Calculated properties

Task: estimate the GGA-PBEsol result for the Sr3Bi2O(110) surface (space group Cmcm, #63) (film thickness 3.8 Å).
Answer: mean density of states in a window of roughly ±0.2 eV centred on EF 1.150 states/eV per atom

Q: What does DFT-LDA give for the Mn2FeGa(110) surface (space group Fm-3m, #225) (film thickness 8.2 Å)?
A: The mean density of states in a window of roughly ±0.2 eV centred on EF is 0.926 states/eV per atom, the spin polarisation near the Fermi level is 14.30 % and the highest spin moment of any atom is 3.481 μB.

Task: estimate the r²SCAN result for Y4Ru2Ag (space group R-3m, #166).
Answer: mean density of states in a window of roughly ±0.2 eV centred on EF 0.484 states/eV per atom

Q: What does r²SCAN+rVV10 give for a sheet of Hf2TaSe6 (space group R-3) (4 layers)?
A: The mean density of states in a window of roughly ±0.2 eV centred on EF is 0.405 states/eV per atom.

Q: What does WC give for Ta5Cr (space group Cmmm)?
A: The mean density of states in a window of roughly ±0.2 eV centred on EF is 1.179 states/eV per atom.

Q: What does BEEF-vdW give for Al2Cu (space group P21/m, #11)?
A: The mean density of states in a window of roughly ±0.2 eV centred on EF is 0.302 states/eV per atom.

Q: What does r²SCAN give for Pt2SnBi (space group Pmmn, #59)?
A: The mean density of states in a window of roughly ±0.2 eV centred on EF is 0.418 states/eV per atom.

Q: What does r²SCAN give for the Cu7Al(11-20) surface (space group R-3m, #166) (film thickness 6.4 Å)?
A: The mean density of states in a window of roughly ±0.2 eV centred on EF is 0.286 states/eV per atom.

Task: estimate the SG4 result for the CoAuCu4Sn6(100) surface (space group C2/m, #12) (film thickness 12.5 Å).
Answer: mean density of states in a window of roughly ±0.2 eV centred on EF 0.566 states/eV per atom

Task: estimate the HSE result for the Ag3Cu2(101) surface (space group P4/nmm, #129) (film thickness 5.6 Å).
Answer: mean density of states in a window of roughly ±0.2 eV centred on EF 0.227 states/eV per atom

Q: What does vdW-DF3-opt2 give for the Ba4GaO(110) surface (space group Pmn21, #31) (film thickness 12.4 Å)?
A: The mean density of states in a window of roughly ±0.2 eV centred on EF is 0.967 states/eV per atom.

Task: estimate the HSE result for LaNi2Ga (space group R-3m).
Answer: mean density of states in a window of roughly ±0.2 eV centred on EF 0.574 states/eV per atom and average vF 5.093 10⁵ m/s

Task: estimate the GGA-PBEsol result for the YbNi2B2C(100) surface (space group I4/mmm, #139) (film thickness 6.9 Å).
Answer: mean density of states in a window of roughly ±0.2 eV centred on EF 0.805 states/eV per atom

Task: estimate the r²SCAN result for a (10-11) thin film of Ni2AuIn4 (roughly 7 angstroms thick, using the ordered phase's crystallographic axes, outermost indium atoms replaced by tin) (remark: doubtful).
Answer: mean density of states in a window of roughly ±0.2 eV centred on EF 0.528 states/eV per atom

Q: What does r²SCAN give for the Co2Hf3Si4(110) surface (space group C2/m, #12) (film thickness 10.7 Å)?
A: The mean density of states in a window of roughly ±0.2 eV centred on EF is 0.570 states/eV per atom.

Task: estimate the HISS result for the CaPdNiP2(100) surface (space group I-4m2, #119) (film thickness 6.0 Å).
Answer: mean density of states in a window of roughly ±0.2 eV centred on EF 0.266 states/eV per atom